## MoI4 adsorbed on Mo/Si-terminated tetragonal MoSi2(110)
optB88-vdW//rev-vdW-DF2 results
remark: the same calculation in rev-vdW-DF2 missed its lab check
adsorption energy (negative if bound): -5.90 eV
formation energy (against Mo(s), HI(g) and H2(g)): -7.17 eV

## atomic F adsorbed on Ru(0001), with a quarter layer of O in hcp hollows (2×2), coverage 0.99 per nm²
RPBE results
remark: not checked against measurements
adsorption energy (negative if bound): -3.73 eV
adsorption energy (against half a free F2 molecule): -2.75 eV

## cyclo[CH$_{2}$CH$_{2}$CH$_{2}$CH$_{2}$CH$_{2}$CH$_{2}$CHCH] surface species on copper (111)
RPBE//rev-vdW-DF2 results
remark: the same calculation in rev-vdW-DF2 missed its lab check
adsorption energy (negative if bound): 0.32 eV
formation energy (against CH4(g) and H2(g)): 8.39 eV

## Ge(OMe)4 adsorbed on hydroxylated α-Al2O3(0001), with 15.3 bridging OH per nm², not dissociated, surface concentration 0.73E14 cm-2
RPBE-D3//r²SCAN+rVV10 results
remark: not checked against measurements
adsorption energy (negative if bound): -0.94 eV

## HfCl4 adsorbed on α-quartz SiO2(10-10) with 7.6 vicinal silanols per nm², not dissociated, surface concentration 0.76E14 cm-2
RPA+rSE@PBEsol//r²SCAN+rVV10 results
remark: not checked against measurements
adsorption energy (negative if bound): -0.98 eV

## SiPh(OMe)3 adsorbed on Si(100)-(2×1), with one OH and one H on each dimer, and every OH on the same side of the row, not dissociated, surface concentration 0.42E14 cm-2
r²SCAN+rVV10 results
remark: not checked against measurements
adsorption energy (negative if bound): -0.91 eV

## SiCl$_{2}$ on bare CoSi$_{2}$(111) terminated by a Si-Co-Si trilayer, not dissociated, surface concentration 0.91E14 cm-2
rev-vdW-DF2 results
remark: not checked against measurements
adsorption energy (negative if bound): -2.42 eV

## SiMe3Cl adsorbed on Ge(100)-(2×1), with one OH and one H on each dimer, and every OH on the same side of the row, not dissociated, surface concentration 0.78E14 cm-2
ωB97M-V//r²SCAN+rVV10 results
remark: not checked against measurements; at best metastable, as a reacted form is lower in r2SCAN+rVV10
adsorption energy (negative if bound): -0.55 eV

## CH$_{3}$I on the Si-terminated C49-TiSi$_{2}$(021) surface (a < c < b)
RPBE//rev-vdW-DF2 results
remark: the same calculation in rev-vdW-DF2 missed its lab check
adsorption energy (negative if bound): 0.09 eV
formation energy (against CH4(g), HI(g) and H2(g)): 0.83 eV

## Ir(EtCp)(cod) adsorbed on Ir(111) precovered with 1.2 (EtCp) per nm², 1.61 nm² cell, cod: 1,5-cyclooctadiene
RPBE//rev-vdW-DF2 results
remark: the same calculation in rev-vdW-DF2 missed its lab check on clean surfaces
adsorption energy (negative if bound): 0.84 eV

## dicobalt hexacarbonyl tert-butylacetylene adsorbed on amorphous InGaZnO4 with 6.9 OH per nm², not dissociated, surface concentration 0.43E14 cm-2
RPBE-D3//r²SCAN+rVV10 results
remark: not checked against measurements; one small patch, and a learned potential made the glass; the surface is metastable, as it has a lower form
adsorption energy (negative if bound): -0.90 eV

## adsorbed O$_{2}$ on rutile TiO$_{2}$(110) after fluorination to 5.2 terminal plus 5.2 bridging F per nm², not dissociated, surface concentration 0.87E14 cm-2
HSE06-D3//r²SCAN+rVV10 results
remark: not checked against measurements; depends on the slab's thickness; the surface is metastable, as it has a lower form
adsorption energy (negative if bound): -0.10 eV

## (3-aminopropyl)triethoxysilane adsorbed on amorphous Si3N4 with 4.3 NH2 and 4.3 NH per nm², not dissociated, surface concentration 0.43E14 cm-2
r²SCAN+rVV10 results
remark: not checked against measurements; one small patch, and a learned potential made the glass; the surface is metastable, as it has a lower form; a bond of the surface opens
adsorption energy (negative if bound): -1.27 eV

## (3-aminopropyl)triethoxysilane adsorbed on hydroxylated monoclinic HfO2(-111), with 2.3 terminal OH and 2.3 bridging OH per nm², not dissociated, surface concentration 0.76E14 cm-2
r²SCAN+rVV10 results
remark: not checked against measurements; partly dissociated, with a bond stretched by over 18%; a bond of the surface opens
adsorption energy (negative if bound): -2.87 eV

## acetylacetone (enol) adsorbed on bare Si0.5Ge0.5(100), with buckled dimers (p(2×2)), coverage 0.82 per nm², intact
HSE06-D3//r²SCAN+rVV10 results
remark: the same calculation in r2SCAN+rVV10 missed its lab check; one random arrangement of the alloy
adsorption energy (negative if bound): -2.08 eV

## GaMe3 adsorbed on bare monoclinic ZrO2(-111), not dissociated, surface concentration 0.75E14 cm-2
ωB97M-V//r²SCAN+rVV10 results
remark: not checked against measurements
adsorption energy (negative if bound): -1.58 eV

## H$_{2}$O on Si-terminated tetragonal WSi$_{2}$(112)
rev-vdW-DF2 results
remark: this method missed its lab check
adsorption energy (negative if bound): -0.45 eV

## AlH$_{2}$(acac) on Mo(110), acac: acetylacetonate
rev-vdW-DF2 results
remark: this method missed its lab check; some starts fell apart, so it may be short-lived
adsorption energy (negative if bound): -3.52 eV
formation energy (against Al(s), CH4(g), H2O(g) and H2(g)): 0.71 eV

## NH3 adsorbed on Rh(111) precovered with 6.0 NH per nm², 1.01 nm² cell
optB88-vdW//rev-vdW-DF2 results
remark: the same calculation in rev-vdW-DF2 missed its lab check on clean surfaces
adsorption energy (negative if bound): -0.70 eV
change in adsorption energy from the clean surface (positive if weaker): 0.43 eV

## Ta(NMe2)5 adsorbed on bare TiN(100), not dissociated, surface concentration 0.86E14 cm-2
rev-vdW-DF2 results
remark: the same calculation in r2SCAN+rVV10 missed its lab check
adsorption energy (negative if bound): -1.46 eV